Simulation summary

Crystal; Case; Method; Remark; Result
pristine W(110); "reaction Mo(NMe2)4 → C8H23MoN4* + H* (by C-H scission; Mo(NMe2)4 = tetrakis(dimethylamido)molybdenum), surface cell area 1.13 nm²"; optB88-vdW//r²SCAN+rVV10; "r2SCAN+rVV10 missed its lab check on barriers; a lower, reacted state exists; other bonds change too; the adsorbed molecule has a nearly broken bond"; transition-state energy relative to the adsorbed state 0.56 eV
H-covered diamond(111); reaction H* + H* → H2(g) (recombinative desorption) at two neighbouring top atoms (C-H and C-H), cell area 0.88 nm²; rev-vdW-DF2//r²SCAN+rVV10; "r2SCAN+rVV10 missed its lab check on barriers; a spin crossing wasn't calculated; its electronic state is in doubt"; "activation energy E_a 4.04 eV; overall kinetic barrier (largest E_later − E_earlier over all pairs of states, counting desorption) 4.25 eV"
native copper oxide modeled as Cu2O(100) with 5.6 bridging OH nm⁻²; "reaction C6H11O* + H* → C6H12O at a full inhibitor layer of 3-hexyne (bound by hexyne + H* → C6H11*; 2.8 per nm²), surface cell area 1.43 nm²"; r²SCAN+rVV10; this method missed its lab check on layers' densities and losses; "activation energy E_a 1.47 eV; reaction energy before product desorption 1.45 eV; reaction energy including product desorption 2.95 eV; energy required to desorb the gaseous product 1.50 eV"
H-terminated Si(001)-(2×1) with nonrebonded SB steps; "reaction Si3H8(g) + H* → Si2H5* + SiH4(g) (exchange with a surface group; the molecule's Si atom gives one of its own H atoms to the leaving group, and takes the surface's) at a surface Si atom at a step's edge, 4.73 nm² supercell"; ωB97M-V//r²SCAN+rVV10 with a CCSD(T) cluster correction; not checked against measurements; "forward reaction barrier from the adsorbed state 1.75 eV; ΔE‡ measured from the infinitely separated reactants 1.26 eV; reverse activation energy from the adsorbed products 1.79 eV; overall kinetic barrier for reaction and desorption (largest cumulative climb between any state and a later one) 1.75 eV"
amorphous SiO2 with 4.1 OH per nm²; "reaction O-H* + O-WF5* → (O)2WF4* + HF (later ligand exchange; following O-H* + WF6 → O-WF5* + HF; the grafted W is bonded to one O of the surface), 1.45 nm² cell"; ωB97M-V//r²SCAN+rVV10; "r2SCAN+rVV10 missed its lab check on barriers; one patch of a glass that a learned potential made"; "barrier height 1.01 eV; reverse activation energy from the adsorbed products 0.64 eV"
pristine TiN(100); "reaction OctSH → C8H17S* + H* (by S-H scission, on the surface's metal atoms; OctSH = 1-octanethiol), surface cell area 1.78 nm²"; r²SCAN+rVV10; "this method missed its lab check on barriers; a structure isn't fully relaxed; crowded by its periodic images"; "transition-state energy relative to the adsorbed state 0.63 eV; transition-state level, with the zero of energy at the separated reactants -0.88 eV"
β-Si3N4 (0001) slab with 6.0 surface NH2 and 6.0 surface NH per square nanometer; "etch step (*N)Si(OH)3 + HCOOH(g) → *NH + Si(OCHO)(OH)3(g) (HCOOH breaking the last Si-N back bond; once the site has reacted with 2 H2O), 1.50 nm² supercell"; RPBE//r²SCAN+rVV10; r2SCAN+rVV10 missed its lab check on barriers; "intrinsic barrier from the adsorbed state 1.72 eV; relative energy of the transition state, with the separated reactants as zero 1.33 eV; reverse activation energy from the adsorbed products 2.30 eV"
pristine Ru(0001); reaction MoOF4 → MoOF3* + F*, surface cell area 1.01 nm²; r²SCAN+rVV10; "this method missed its lab check on barriers; a higher saddle may lie on the way; the adsorbed molecule has a nearly broken bond"; transition-state energy relative to the adsorbed state 0.20 eV
bare Al(111); etch step HBr(g) → Br (on 1 Al) + H (on 3 Al) (HBr breaking its H-Br bond), 1.10 nm² cell; rev-vdW-DF2//r²SCAN+rVV10; not checked against measurements; "intrinsic barrier from the adsorbed state 0.09 eV; relative energy of the transition state, with the separated reactants as zero -0.14 eV; energy barrier for the back reaction 1.07 eV"
2×1 reconstruction of the clean Si(001) surface; reaction Te (adatom) + Si (top layer) → Te (top layer) + Si (adatom) (an adatom's exchange into the top layer), 2.36 nm² supercell; rev-vdW-DF2//r²SCAN+rVV10; "not checked against measurements; a structure isn't fully relaxed"; "barrier height 1.76 eV; activation energy for the back reaction 1.12 eV"
bare amorphous HfO2 surface; ligand transfer O* + COCl2 → O-COCl* + Cl*, which hands Cl to a top Hf atom (originally bonded to 5 O), 1.19 nm² supercell; RPBE//r²SCAN+rVV10; "not checked against measurements; one patch of a glass that a learned potential made"; "intrinsic barrier from the adsorbed state 0.27 eV; relative energy of the transition state, with the separated reactants as zero 0.29 eV; energy barrier for the back reaction 2.24 eV"
otherwise H-saturated Si(001)(2×1); "reaction SiH3Cl(g) → SiH3* + Cl* (dissociative adsorption; SiH3 goes to the Ge atom and Cl to the Si atom) at neighbouring atoms of two dimers in one row (bare Si and bare Ge), 2.36 nm² supercell"; r²SCAN+rVV10; this method missed its lab check on barriers; "forward reaction barrier from the adsorbed state 0.28 eV; ΔE‡ measured from the infinitely separated reactants -0.18 eV; activation energy for the back reaction 2.19 eV; overall kinetic barrier (largest cumulative energy climb between any state and a later one) 0.28 eV"
hydroxylated α-Al2O3(0001) surface (15.3 bridging OH nm⁻²); reaction O-H* + SiMe3(NC4H8) → O-SiMe3* + pyrrolidine (first ligand exchange), 1.37 nm² supercell; ωB97M-V//r²SCAN+rVV10; r2SCAN+rVV10 missed its lab check on barriers; "forward reaction barrier from the adsorbed state 2.03 eV; ΔE‡ measured from the infinitely separated reactants 1.06 eV; reverse activation energy from the adsorbed products 2.10 eV; overall kinetic barrier for reaction and desorption (largest cumulative climb between any state and a later one) 2.03 eV"
a-TiO2 with a surface OH coverage of 4.1 per nm²; reaction RuCp2 → Ru(C5H5)* + C5H5* (RuCp2 = bis(cyclopentadienyl)ruthenium), surface cell area 1.46 nm²; HSE06-D3(BJ)//r²SCAN+rVV10; "r2SCAN+rVV10 missed its lab check on barriers; a higher saddle may lie on the way; one patch of a glass that a learned potential made; the saddle covers only part of the step"; "transition-state energy relative to the adsorbed state 2.51 eV; transition-state level, with the zero of energy at the separated reactants 1.27 eV"
(111)-oriented bixbyite In2O3 with a clean surface; ligand transfer O* + NbF5 → O-NbF4* + F*, which hands F to a top In atom (originally bonded to 5 O), 1.78 nm² supercell; ωB97M-V//r²SCAN+rVV10; "not checked against measurements; a higher saddle may lie on the way"; "intrinsic barrier from the adsorbed state 1.05 eV; relative energy of the transition state, with the separated reactants as zero -1.56 eV; energy barrier for the back reaction 0.66 eV"
hydrogenated a-Si containing 10 atomic percent hydrogen (represented by H12Si108); reaction Si-H + H2O → Si-OH + H2 of one molecule with one Si-H bond, at one 1.5 Å bond picked for a low transition state, with the attacked Si bonded to H at 1.50, Si at 2.32, Si at 2.37 and Si at 2.38 Å, and the leaving H to 1 Si; rev-vdW-DF2 on r²SCAN+rVV10 geometries; "barely checked against measurements; a learned potential made the glass; other bonds change too; probably about 0.2 eV too low, to judge by coupled cluster on molecules; includes the molecule's move from another atom, where it may react more easily"; reaction barrier measured from the molecule's most stable state beside the bond 1.93 eV